Calculated properties

We ran r2SCAN on selenium-site sulfur (S_Se) in BaCu2Se2 (space group I4/mmm) (1 in 10) and found that its lattice constant a is 4.027 Å, its lattice constant c is 13.12 Å, its mean dopant-site bond length (CN = 4) is 2.366 Å and its change in average atomic volume is -1.083 %.
When P substituting for Te (site 1 of 2) in epsilon-GaTe (space group P-6m2) (1 in 16) is calculated with r2SCAN+D3(BJ), the lattice constant a is 4.060 Å, the lattice constant c is 16.43 Å, the mean dopant-site bond length (CN = 3) is 2.354 Å and the change in average atomic volume is -3.033 %.
Experiment gives MgTe (wurtzite, P63mc) a density of 3.86 g/cm³ (calculated (X-ray) density). When magnesium telluride (space group P6422) is calculated with r2SCAN, the lattice constant a is 4.445 Å, the lattice constant c is 10.50 Å, the calculated density is 4.210 g cm⁻³, the avg. NN distance r_NN is 2.829 Å and the separation of the closest pair of atoms is 2.829 Å.
We ran PBE on Mg substituting for Ga (site 3 of 4) in Ga2AlAs3 (space group P3m1) (1 in 12) and found that its lattice constant a is 4.062 Å, its lattice constant c is 20.17 Å, its mean dopant-site bond length (CN = 4) is 2.584 Å and its change in average atomic volume is 0.722 %.
When Ge2HfN4 (space group Cc) is calculated with PBEsol, the lattice constant a is 6.431 Å, the length of lattice vector b is 9.906 Å and the lattice constant c is 5.849 Å.
When silicon-site boron (B_Si) (site 3 of 5) in Sn3Si5 (space group P3m1) (1 in 20) is calculated with r2SCAN, the lattice constant a is 4.084 Å, the lattice constant c is 13.63 Å, the mean dopant-site bond length (CN = 4) is 2.245 Å and the change in average atomic volume is -2.744 %.
We ran r2SCAN on zirconium-site lutetium (Lu_Zr) (4-fold site) in Zr3GeO8 (space group I-42m) (1 in 6) and found that its lattice constant a is 5.064 Å, its lattice constant c is 10.48 Å, its mean dopant-site bond length (CN = 4) is 2.175 Å and its change in average atomic volume is 1.675 %.
We ran LDA on tin-site indium (In_Sn) in A15 Ta3Sn (25% In) and found that its lattice constant a is 5.230 Å, its mean dopant-site bond length (CN = 12) is 2.934 Å and its change in average atomic volume is 0.083 %.
We ran r2SCAN on indium-site zinc (Zn_In) (site 2 of 5) in In5AlAs6 (space group P1) (1 in 10) and found that its lattice constant a is 4.219 Å, its length of lattice vector b is 7.336 Å, its lattice constant c is 11.25 Å, its mean dopant-site bond length (CN = 4) is 2.466 Å and its change in average atomic volume is -2.129 %.
When MgSnBi2 (space group R3m) is calculated with PBE, the lattice constant a is 4.848 Å, the lattice constant c is 22.67 Å, the calculated density is 6.056 g cm⁻³, the avg. NN distance r_NN is 2.904 Å and the separation of the closest pair of atoms is 2.819 Å.
Experimentally, CuO (C2/c) has a density of 6.4 g/cm³ (293 to 298 K). When copper monoxide (space group P42/mmc) is calculated with PBEsol, the lattice constant a is 2.906 Å, the lattice constant c is 5.123 Å, the calculated density is 6.106 g cm⁻³, the avg. NN distance r_NN is 1.937 Å and the separation of the closest pair of atoms is 1.937 Å.
We ran r2SCAN on Pd2As (space group P31m) and found that its lattice constant a is 6.683 Å and its lattice constant c is 3.644 Å.